DFT results

- C₈H₄F₃N in P2₁/c, monoclinic: r2SCAN+rVV10 mean electron effective mass 20.00 electron masses
- ReB2-type tungsten diboride in P6₃/mmc, hexagonal: r2SCAN states at Fermi level with spin-orbit coupling 0.11 per eV per atom, cohesive energy with spin-orbit coupling 7.02 eV/atom
- Mg₂AlO₂(BO₃) in Pbam, orthorhombic: r2SCAN shifted to the HSE06 gap refractive index at 589 nm (along a) 1.69, refractive index at 589 nm (along b) 1.69, refractive index at 589 nm (along c) 1.66
- La₂InTe in Pmmm, orthorhombic: r2SCAN+rVV10 resistivity times mean free path along worst axis 32.5 ×10⁻¹⁶ Ω m²
- MnFe2(PO4)3 in C2/c: r2SCAN+U shifted to the HSE06 gap refractive index at 589 nm (at 20° from c) 1.85, refractive index at 589 nm (along b) 2.14, refractive index at 589 nm (at 15° from a) 2.20
- Zr₃VSe₆ in R3̄, rhombohedral: r2SCAN volume 22.9 Å³ per atom
- RhCu₅ in C2/m, monoclinic: r2SCAN colour CIELAB (L*) 84, colour CIELAB (a*) 1, colour CIELAB (b*) 3, colour CIELAB (C*) 3
- CrW₃O₁₂ in P1, triclinic: r2SCAN elastic constant (C45) 0.7 GPa, elastic constant (C46) 0.9 GPa, elastic constant (C56) -3.5 GPa
- Zr5GeSb2 in I4/mcm: r2SCAN interband ε2 (0.5 eV) 61, interband ε2 (0.75 eV) 46, interband ε2 (1 eV) 35, interband ε2 (1.25 eV) 28, interband ε2 (1.5 eV) 19, interband ε2 (2 eV) 16
- Y₄PtS₃ in Cmmm, orthorhombic: HSE06 calculated band gap with spin-orbit coupling 0.00 eV
- Ac₂PuO₆ in Pnnm, orthorhombic: r2SCAN shifted to the HSE06 gap refractive index at long wavelengths 1.89, electronic permittivity 3.59, refractive index at 589 nm 1.94, birefringence at long wavelengths 0.071, birefringence at 589 nm 0.073, Abbe number 25
- NaCuSe₂ in Pnnm, orthorhombic: r2SCAN formation energy -0.60 eV per atom
- Y₇O₆F₉ in C2, monoclinic: r2SCAN formation energy -4.25 eV per atom
- YSc₅Zn₆ in Immm, orthorhombic: r2SCAN electrons per atom (filled shells, Y 4d) 2.8, band centre from the Fermi level (filled shells, Y 4d) -1.85 eV, electrons per atom (filled shells, Sc 3d) 2.1, band centre from the Fermi level (filled shells, Sc 3d) -1.55 eV, electrons per atom (filled shells, Zn 3d) 9.9, band centre from the Fermi level (filled shells, Zn 3d) -7.23 eV
- Ta6Rh5Pt in Immm: r2SCAN mean interband ε2 from 800 to 2500 nm 21
- K₃MnCl₇ in P4/mbm, tetragonal: r2SCAN+U+rVV10 energy above hull 57 meV/atom, density 2.39 g/cm³
- AgSbOS in P2₁, monoclinic: r2SCAN mean electron effective mass 0.51 electron masses
- Tm2Mo2C3 in C2/m: r2SCAN electrons per atom (filled shells, Tm 5d) 2.0, electrons per atom (filled shells, Mo 4d) 5.0, band centre from the Fermi level (filled shells, Mo 4d) -3.38 eV, electrons per atom (filled shells, C 2p) 3.2, band centre from the Fermi level (filled shells, C 2p) -3.73 eV
- C₄H₁₄Cl₄N₂Sn in P2₁/c, monoclinic: HSE06 calculated band gap 5.05 eV
- NdBO3 in Pnma: r2SCAN formation energy -3.29 eV per atom
- MgFeSnO₄ in Imma, orthorhombic: r2SCAN+U mean Bader basin volume (Mg) 5.5 Å³, mean Bader basin volume (Fe) 9.4 Å³, mean Bader basin volume (Sn) 9.8 Å³, mean Bader basin volume (O) 14.6 Å³
- BaPdAgAu in R3m: r2SCAN quadrupole coupling size (Pd) 164 MHz, highest NQR line (Pd) 49.3 MHz, field gradient Vzz (Ag) 12.7 ×10²¹ V/m², field gradient's asymmetry (Ag) 0.00
- Zr2BrCl3 in P-6m2: r2SCAN+rVV10 shear modulus 24.3 GPa, Young's modulus 60.3 GPa, Poisson ratio 0.24, density 4.57 g/cm³, hydrostatic bulk modulus 31.6 GPa, universal anisotropy index 5.7
- Nb4SiC2As in P-6m2: r2SCAN interband ε2 (3 eV) 16, interband ε2 (5 eV) 11